C2MgMnO6 (10-14) surface in R-3, top layer O, then O and MgMnC2O2, from the bulk band edges by r2SCAN+U → E_vac − E_CBM 1.95 eV
YF3, O migration by the interstitial mechanism, orthorhombic, charge -2 by HSE06 hybrid DFT (remark: this method missed its lab check) → hopping barrier within the (1 0 0) plane 0.95 eV
C15 TaCo2 in Fd-3m, (100) surface, ending in 2 Co over Ta by r2SCAN meta-GGA → workfunction 4.23 eV
Cu8O23Sr16 (1-10) surface in P-1, top layer Sr8O8, then Cu8O7 by r2SCAN meta-GGA → mean of the two principal surface stresses (tension positive) 2.0 N/m
Y2(CN2)3 in C2/m, interstitial H by r2SCAN with HSE06 band edges → (+1/-1) CTL above the VBM 2.31 eV, (+1/-1) CTL below the CBM 1.26 eV
CdCN2 in R-3m, N on Cd's site by r2SCAN with HSE06 band edges → (+1/-1) CTL above the VBM 0.13 eV, (+1/-1) CTL below the CBM 3.50 eV
Cd2OSe in I-42d, (110) surface, ending in Cd over OSe by r2SCAN meta-GGA → E_surf 0.55 J m⁻²
Ca3CuIrO6 in C2/c by r2SCAN meta-GGA → ΔE_hull 38 meV/atom, cohesive energy 5.27 eV per atom, theoretical density 5.81 g/cm³, spin-orbit-corrected formation energy per atom -2.160 eV per atom, binding energy per atom relative to free atoms (SOC included) 5.21 eV per atom
Cu2CdGeSe2S2 in Fmm2, Sb on Ge's site by r2SCAN with HSE06 band edges → unpaired-electron count n_unp at a net charge of +1 0.00, unpaired-electron count n_unp at a net charge of 0 1, unpaired-electron count n_unp at a net charge of -1 0.00
BaBiSbO6 in P-31c, N on O's site by r2SCAN with HSE06 band edges → unpaired-electron count n_unp at a net charge of +3 0.00, unpaired-electron count n_unp at a net charge of +2 1, unpaired-electron count n_unp at a net charge of +1 2, unpaired-electron count n_unp at a net charge of 0 1, unpaired-electron count n_unp at a net charge of -1 0.00
O7V4 in P-1, neutral vacancy on the O sublattice (v_O), 2i site at (0.4, 0.53, 0.85), O-rich conditions by r2SCAN+U → change in total magnetization 2 Bohr magnetons
H10Mg3Rb4 in Cmce, Mg self-interstitial (Mg_i) by r2SCAN with HSE06 band edges (remark: further charges may be stable) → (+2/+1) CTL above the VBM 3.00 eV, (+2/+1) CTL below the CBM 1.46 eV, (+1/0) CTL above the VBM 3.04 eV, (+1/0) CTL below the CBM 1.43 eV
BaS3 (100) surface in P-421m, top layer S, then BaS, from the bulk band edges by HSE06 hybrid DFT → IP 5.96 eV
Fe3Ge in Fm-3m, (110) surface, ending in Fe3Ge over Fe3Ge by r2SCAN meta-GGA → atom-projected moment m of the Fe atoms closest to the surface 2.88 Bohr magnetons
ordered GaSb0.25As0.75 in P-43m by r2SCAN+rVV10 → heat of formation -0.35 eV per atom
BaO3Zr in I4/mcm, F at the O position (FO), 4a position with (x, y, z) = (0, 0, 0.25) by r2SCAN with HSE06 band edges (remark: further charges may be stable) → (+1/0) CTL above the VBM 4.70 eV, (+1/0) CTL below the CBM 0.00 eV